DFT results

Task: estimate the rev-vdW-DF2 result for SiF adsorbed on Pt(111).
Answer: net adsorbate charge (Bader partitioning of the electron density) 1.35 e, work function shift on adsorption at 1 adsorbate per 1.29 nm² 0.00 eV and highest unscaled harmonic adsorbate frequency ω$_{max}$ 910 cm^-1

Q: What does rev-vdW-DF2 give for Ir(CH2CHCH2) adsorbed on Ir(111) precovered with 5.8 N per nm² (1.03 nm² cell)?
A: The net adsorbate charge (Bader partitioning of the electron density) is 0.48 e, the Δφ on adsorption is -1.10 eV and the highest unscaled harmonic adsorbate frequency ω$_{max}$ is 3103 cm^-1.

Q: What does rev-vdW-DF2 give for HCOO on Cp-precovered Rh(111) (1.3 Cp/nm²) (1.57 nm² cell)?
A: The net adsorbate charge (Bader partitioning of the electron density) is -0.57 e, the Δφ on adsorption is -0.08 eV and the highest unscaled harmonic adsorbate frequency ω$_{max}$ is 2911 cm^-1.

Task: estimate the rev-vdW-DF2 result for HI adsorbed on Mo(110) precovered with 2.9 (CH3)3CN per nm² (1.75 nm² cell).
Answer: net adsorbate charge (Bader partitioning of the electron density) -0.24 e, Δφ on adsorption -0.05 eV and highest unscaled harmonic adsorbate frequency ω$_{max}$ 1212 cm^-1

Q: What does rev-vdW-DF2 give for SiH$_2$ on nickel-terminated δ-Ni$_2$Si(100) (axes b < a < c) with a pre-existing silicon coverage of 13.4 atoms per nm² (1.05 nm² cell)?
A: The net adsorbate charge (Bader partitioning of the electron density) is 0.08 e, the Δφ on adsorption is -0.14 eV and the highest unscaled harmonic adsorbate frequency ω$_{max}$ is 2108 cm^-1.

Task: estimate the rev-vdW-DF2 result for CH$_3$N adsorbed on Al/Cu-terminated θ-CuAl$_2$(101).
Answer: net adsorbate charge (Bader partitioning of the electron density) -1.42 e, work function shift on adsorption at 1 adsorbate per 1.41 nm² -0.19 eV and highest unscaled harmonic adsorbate frequency ω$_{max}$ 2972 cm^-1

Task: estimate the rev-vdW-DF2 result for the I-covered (5.2 atoms/nm²), Ni/Si-terminated NiSi(111) surface with one Cl adatom added (1.16 nm² cell) (remark: the layer rearranges into a higher form than its reference, and a lower one may exist).
Answer: net adsorbate charge (Bader partitioning of the electron density) -0.74 e, Δφ on adsorption 0.04 eV and highest unscaled harmonic adsorbate frequency ω$_{max}$ 322 cm^-1

Task: estimate the r2SCAN+rVV10 result for CHF$_3$ adsorbed on θ-TaN(0001) terminated by a complete layer of NH at the sites of the next N (coverage 1.12 per nm², intact) (remark: an idealized termination).
Answer: Bader net charge on the adsorbed molecule or its fragments -0.03 e and ΔΦ 0.70 eV

Task: estimate the rev-vdW-DF2 result for NiCp adsorbed on Si-terminated NiSi2(111) precovered with 15.6 Si per nm² (1.15 nm² cell).
Answer: net adsorbate charge (Bader partitioning of the electron density) -0.84 e, Δφ on adsorption -0.50 eV and highest unscaled harmonic adsorbate frequency ω$_{max}$ 3130 cm^-1

Task: estimate the rev-vdW-DF2 result for HCOO adsorbed on Ru(0001) precovered with 4.9 C2H5 per nm² (1.02 nm² cell) (remark: the layer has a lower arrangement that the search missed; the search may have missed a lower arrangement of the layer).
Answer: net adsorbate charge (Bader partitioning of the electron density) -0.66 e, Δφ on adsorption -0.09 eV and highest unscaled harmonic adsorbate frequency ω$_{max}$ 2900 cm^-1

Q: What does r2SCAN+rVV10 give for Zr(NEtMe)4 adsorbed on Si(100)-(2×1), with one NH2 and one H on each dimer, and every NH2 on the same side of the row (coverage 0.42 per nm², intact)?
A: The Bader net charge on the adsorbed molecule or its fragments is -0.01 e and the ΔE$_{vac}$ on adsorption is 0.12 eV.

Q: What does rev-vdW-DF2 give for CH3CHCH adsorbed on Al-terminated Ni2Al3(10-11)?
A: The net adsorbate charge (Bader partitioning of the electron density) is -2.06 e, the work function shift on adsorption at 1 adsorbate per 1.21 nm² is 0.06 eV and the highest unscaled harmonic adsorbate frequency ω$_{max}$ is 2970 cm^-1.